Calculated properties

first transition state in the aqueous cleavage of the Si-C bond of Si(OSiH3)2(OH)-CH3 (a cluster model of a low-k organosilicate) by water, 3 further explicit waters, in pure water, associative path; at this point: Si-O forms and 2 H transfers by B3LYP-D4/C-PCM → Si–C(leaving group) distance 1.880 angstrom, imag. freq. (abs. value) 681 cm-1, length of the partially formed Si-O bond 1.833 angstrom, bond angle between the attacking and departing groups 93 deg
TS for the homogeneous vapor-phase exchange of ligands that converts Ir(CH2CHCH2)(CO)3 and Si2H6 into IrH(CO)3 and CH2CHCH2SiH2SiH3, S = 0 pathway, step 2 of 2 by ωB97X-D3(BJ) → Si–C separation for the bond created by the reaction 2.12 angstrom, Mayer bond order (MBO) of the Si–C bond created during the reaction 0.75
the first intermediate in the aqueous cleavage of the Si-C bond of Si(NH2)3-CH2SiH3 (a cluster model of SiCN) by acid hydrolysis with H3O⁺, 3 further explicit waters, etchant at 1 mol/L, associative path; at this point: adduct by B3LYP-D4/C-PCM → Si–C(leaving group) distance 1.877 angstrom, d(Si–O) of the new bond 1.661 angstrom, angle of the new bond relative to the bond to the leaving group 117 deg
gaseous SiEt(NMe2), name: (dimethylamido)(ethyl)silicon by ωB97X-D3(BJ) → Si(center)–C(ligand) distance 1.910 angstrom, Si–N interatomic distance 1.715 angstrom, angle between the Si–C and Si–N bonds 102 deg
gaseous SiMe2⁺, doublet, cation of: dimethylsilicon by ωB97X-D3(BJ) → Si(center)–C(ligand) distance 1.835 angstrom, θ_C-Si-C 120 deg
gaseous SiMe3(NHtBu) by PBE0-D3(BJ) → Si-C bond length (central atom to ligand) 1.879 angstrom, Si-N bond length (central atom to ligand) 1.730 angstrom, intrinsic atomic orbital charge on the central Si 1.28 e, QTAIM charge on the central Si 2.94 e
vapor-phase conversion of SiH(CH3)3 and Zn(C2H5)2 into SiH(CH2CH3)(CH3)2 and Zn(C2H5)(CH3) by exchange of ligands by ωB97X-D3(BJ) → bond length r(Si–C) (reactant 1, reacting bond) 1.87 angstrom, Si-C Mayer BO (reacting bond, reactant 1) 1.11, q_Hirshfeld(Si) in the first reactant 0.36 e, R_Zn–C (reacting bond in reactant 2) 1.96 angstrom, Mayer bond order of the second reactant's reacting zinc–carbon bond 0.97, Hirshfeld charge of the zinc atom in the second reactant 0.48 e
gaseous Si(nBu)Cl3⁺, doublet, cation of: butyltrichlorosilane by ωB97X-D3(BJ) → Si(center)–C(ligand) distance 2.073 angstrom, Si(center)–Cl(ligand) distance 1.988 angstrom, narrowest C–Si–Cl angle 101 deg, largest C–Si–Cl bond angle 105 deg, smallest chlorine–silicon–chlorine angle 114 deg, maximum Cl-Si-Cl angle 115 deg
transition state of the gas-phase reaction Al(CH3CH(CH3)O)(CH3)2 + Si(OCH3)(OSiH3)3 → Al(CH3CH(CH3)O)(CH3O)(CH3) + Si(CH3)(OSiH3)3, singlet path; second reactant: a molecular model of a methoxy group; surface modeled: silica by ωB97X-D3(BJ) → r_Si–C (forming bond) 2.04 angstrom, Si–C Mayer bond order (forming bond) 0.82
transition state of the gas-phase reaction HfCpCl3 + Si(NH2)4 → Hf(NH2)Cl3 + Si(NH2)3(cyclo[CHCHCHCHCH]), singlet path, step 2 of 2; second reactant: a molecular model of an amino group; surface modeled: silicon nitride by ωB97X-D3(BJ) (remark: another of the model's groups binds in the highest saddle, which may lie too low) → Si–C separation for the bond created by the reaction 1.89 angstrom, Mayer bond order (MBO) of the Si–C bond created during the reaction 0.94
intermediate in the aqueous cleavage of the Si-C bond of Si(OH)3-CH2NH2 (a cluster model of a low-k film, as made or after a plasma) by water, 3 further explicit waters, in pure water, associative path; at this point: adduct by B3LYP-D4/C-PCM → Si–C(leaving group) distance 1.921 angstrom
the intermediate in the aqueous cleavage of the Si-C bond of Si(OSiH3)3-CH3 (a cluster model of a low-k organosilicate) by two HF, 3 further explicit waters, etchant at 1 mol/L, its parts already together, associative path; at this point: adduct by B3LYP-D4/C-PCM → Si–C(leaving group) distance 1.865 angstrom, d(Si–F) of the new bond 1.778 angstrom, angle of the new bond relative to the bond to the leaving group 90 deg
gaseous Si(vinyl)4 by PBE0-D3(BJ) → Si-C bond length (central atom to ligand) 1.865 angstrom, intrinsic atomic orbital charge on the central Si 1.12 e, QTAIM charge on the central Si 2.86 e
gaseous Si(CH2tBu)F3 by PBE0-D3(BJ) → Si-C bond length (central atom to ligand) 1.838 angstrom, Si-F bond length (central atom to ligand) 1.581 angstrom, intrinsic atomic orbital charge on the central Si 1.92 e, QTAIM charge on the central Si 3.20 e
first transition state in the aqueous cleavage of the Si-C bond of SiF3-CH(SiH3)2 (a cluster model of SiC or SiCO) by water, 3 further explicit waters, in pure water, associative path; at this point: 2 Si-O bonds form by B3LYP-D4/C-PCM → Si–C(leaving group) distance 1.876 angstrom, imag. freq. (abs. value) 92 cm-1
product complex of the gas-phase reaction RuCp2 + SiH(OSiH3)3 → RuHCp + Si(OSiH3)3(cyclo[CHCHCHCHCH]), singlet; second reactant: a molecular model of a hydride; surface modeled: silica by ωB97X-D3(BJ) → Si–C separation for the bond created by the reaction 1.86 angstrom, Mayer bond order (MBO) of the Si–C bond created during the reaction 1.05